Zr2S3Se (P-6m2) by rev-vdW-DF2 -> lattice constant a 3.588 Å, lattice constant c 24.73 Å, density 4.308 g/cm³, mean distance to the nearest neighbour 2.606 Å